{"compound": "Mo₂RhTi₂", "space_group": "I4/mmm, No. 139", "method": "BEEF-vdW", "remark": "doubtful: it includes the strain energy of another functional's geometry", "ΔH_f [eV atom⁻¹]": -0.46}
{"compound": "Pd₁₂SbSc₃", "space_group": "P4/mmm, No. 123", "system": "neutral Pd vacancy defect (site 1 of 5), 32-atom cell", "method": "PBEsol", "average DOS within approximately ±0.4 eV of the Fermi level [states/eV per atom]": 0.502}
{"compound": "AgFeY₃(010) surface", "space_group": "P2₁/m, No. 11", "system": "3.8 Å film", "method": "PBEsol", "surface energy [J m-2]": 1.12}
{"compound": "Ag2HgSiSe2Te2", "space_group": "C2", "system": "Al substituting for Hg, 1 in 4", "method": "PBEsol", "remark": "doubtful", "net spin magnetic moment per cell [μB]": 0.333, "maximum local spin moment [μB]": 0.044}
{"compound": "Cr₄FeNb₅", "space_group": "P4/mmm, No. 123", "method": "PET-OMat-S (machine-learned potential)", "remark": "without LO-TO splitting", "maximum zone-center phonon frequency (no LO-TO splitting) [cm^-1]": 273}
{"compound": "Nb₃Si₂", "space_group": "P4/mbm, No. 127", "system": "Pb-on-Nb substitution (6-fold site), 1 in 18", "method": "HSE06", "average DOS within approximately ±0.4 eV of the Fermi level [states/eV per atom]": 0.424}
{"compound": "CrRh₂(101̄0) surface", "space_group": "P6₃/mmc, No. 194", "system": "9.2 Å film", "method": "r²SCAN", "remark": "doubtful", "average DOS within approximately ±0.2 eV of the Fermi level [states/eV per atom]": 1.037, "spin polarization near E_F [%]": 1.54, "maximum local spin moment [μB]": 3.178}
{"compound": "Ag₄Ca₂Ga₃Zn", "space_group": "P4̄m2, No. 115", "system": "neutral Ca vacancy defect, 30-atom cell, from the pure elements", "method": "PBEsol", "ΔE_f [eV]": 3.10}
{"compound": "C₅NTi₃V₃", "space_group": "P4/mmm, No. 123", "system": "neutral vanadium vacancy defect (next to 6 C), 48-atom cell, from the pure elements", "method": "MACE-MPA-0 (machine-learned potential)", "remark": "doubtful: the cell's symmetry or starting geometry may have kept it from a lower structure", "ΔE_f [eV]": 5.46}
{"compound": "ErNaO₂", "space_group": "R3̄m, No. 166", "method": "MS1", "maximum local spin moment [μB]": 2.883}
{"compound": "silicon(IV) oxide", "space_group": "Cmc2₁, No. 36", "system": "neutral interstitial O, 24-atom cell, O-rich", "method": "LAK", "remark": "doubtful: it includes the strain energy of another functional's geometry", "ΔE_f [eV]": 1.89}
{"compound": "orthorhombic lanthanum yttriate", "system": "Ba-on-Y substitution, 25% Ba", "method": "HSE06", "calculated largest spacing between adjacent energy levels near the Fermi level [eV]": 3.211, "calculated ε(lowest unoccupied) − ε(highest occupied) [eV]": 2.294, "net spin magnetic moment per cell [μB]": 1, "maximum local spin moment [μB]": 0.549}